Computed values

PdIn on a CdSe(0001) substrate by r²SCAN with HSE06 band edges (remark: this method failed a lab check: a barrier's change between two contacts on one III–V crystal; this method failed a lab check: a barrier's change between two nitrides or other such compounds on Si or Ge) => E_c − E_F at the interface -0.07 eV, E_F − E_v at the interface 1.48 eV
Si2CN4(100) (Aea2) with a MgPd(100) (Pm-3m) overlayer by r²SCAN+rVV10 with HSE06 band edges (remark: this method failed a lab check: a barrier's change between two metals on one substrate) => E_c − E_F at the interface 3.31 eV, E_F − E_v at the interface 2.46 eV
ZrPt3 on an AlGaN2(0001) substrate by r²SCAN with HSE06 band edges (remark: this method failed its lab check) => E_c − E_F at the interface 2.13 eV, E_F − E_v at the interface 2.06 eV
Dy on ZnSe(110) by r²SCAN with HSE06 band edges (remark: this method failed a lab check: a barrier's change between two contacts on one III–V crystal; this method failed a lab check: a barrier's change between two nitrides or other such compounds on Si or Ge; 4f levels left out) => E_c − E_F at the interface 0.17 eV, E_F − E_v at the interface 2.12 eV
TiNb3O6(10-11) (R-3) with a TbMg(110) (Pm-3m) overlayer by r²SCAN+rVV10 with HSE06 band edges (remark: this method failed a lab check: a barrier's change between two metals on one substrate; 4f levels left out) => E_c − E_F at the interface 0.39 eV, E_F − E_v at the interface 0.96 eV
TaRh3 on BeTe(110) by r²SCAN with HSE06 band edges (remark: this method failed its lab check) => E_c − E_F at the interface 2.31 eV, E_F − E_v at the interface 0.10 eV
KNdTe2(0001) (R-3m) with a NiTe2(0001) (P-3m1) overlayer by r²SCAN+rVV10 with HSE06 band edges (remark: this method failed a lab check: a barrier's change between two metals on one substrate; 4f levels left out) => E_c − E_F at the interface 1.77 eV, E_F − E_v at the interface -0.18 eV
KHgF3(100) (Pm-3m) with an Ag(100) (Fm-3m) overlayer by r²SCAN+rVV10 with HSE06 band edges (remark: this method failed a lab check: a barrier's change between two metals on one substrate) => E_c − E_F at the interface 0.90 eV, E_F − E_v at the interface 1.27 eV
SrZnO2(001) (Pnma) with an YB6(111) (Pm-3m) overlayer by r²SCAN+rVV10 with HSE06 band edges (remark: this method failed a lab check: a barrier's change between two metals on one substrate) => E_c − E_F at the interface 0.26 eV, E_F − E_v at the interface 3.60 eV
SiGe(110) (F-43m) with a Zr5Ge3(10-10) (P6_3/mcm) overlayer by r²SCAN+rVV10 with HSE06 band edges (remark: this method failed a lab check: a barrier's change between two metals on one substrate) => E_c − E_F at the interface 0.68 eV, E_F − E_v at the interface 0.33 eV
YNi3 on an InAlP2(001) substrate by r²SCAN with HSE06 band edges (remark: this method failed its lab check) => E_c − E_F at the interface 0.73 eV, E_F − E_v at the interface 1.51 eV
Li3N(11-20) (P6/mmm) with a NbC(100) (Fm-3m) overlayer by r²SCAN+rVV10 with HSE06 band edges (remark: this method failed a lab check: a barrier's change between two metals on one substrate) => E_c − E_F at the interface 0.14 eV, E_F − E_v at the interface 1.87 eV
phosphorus replacing silicon at the interface between NiSi2(110) and Si(110), 1.59×10¹⁴ per cm² by r2SCAN meta-GGA (remark: a nearly equal site gives another shift; an idealized interface; this method failed its lab check) => Schottky barrier height for electrons, φ_Bn 0.06 eV, Schottky barrier height to p-type material, φ_Bp 0.72 eV
Pnma PdGe(111) on Fd-3m Si(111) by r²SCAN+rVV10 with HSE06 band edges (remark: this method failed a lab check: a barrier's change between two metals on one substrate) => E_c − E_F at the interface 0.64 eV, E_F − E_v at the interface 0.48 eV
graphite/1L-PtTe2 contact by r²SCAN+rVV10 with HSE06 band edges (remark: this method failed a lab check: a barrier's change between two contacts, against spectra) => E_c − E_F at the interface 0.528 eV, E_F − E_v at the interface 0.123 eV
SrHfO3(010) (Pnma) with a VN(100) (Fm-3m) overlayer by r²SCAN+rVV10 with HSE06 band edges (remark: this method failed a lab check: a barrier's change between two metals on one substrate) => E_c − E_F at the interface 1.88 eV, E_F − E_v at the interface 3.86 eV